Calculated properties

1. amorphous SiO2 with 4.1 OH per nm², band of the Hf-N stretch of N bonded to two C and Hf (mixed with the N-C stretch of CH3 bonded to N; one mode per cell) at the reacting site before the step (O)2Hf(NEtMe)2* + H2O → (O)2Hf(NEtMe)(OH)* + HNEtMe (earlier: Hf(NEtMe)4 binds at O-H and loses NEtMe as HNEtMe, then the grafted group loses NEtMe as HNEtMe to another O-H), 1.5 nm² cell: r²SCAN+rVV10 (remark: not checked against measurements; one small patch, and a learned potential made the glass) absolute IR intensity A per cell (E-field perpendicular to the surface) 12 km/mol
2. clean Al(111), band of the antisymmetric deformation of CH3 bonded to C (5 modes per cell) at the reacting site after the step Ru(dmbd)(CO)3 → Ru(dmbd)(CO)2* + CO* (dmbd = 2,3-dimethylbutadiene), simulation cell of 1.1 nm²: rev-vdW-DF2 (remark: not checked against measurements; the product may have lower forms) absolute IR intensity A per cell (E-field perpendicular to the surface) 11 km/mol